HSE06 gives monoclinic K3BiPu2O9 [No. 8] a calculated VBM–CBM gap of 2.01 eV.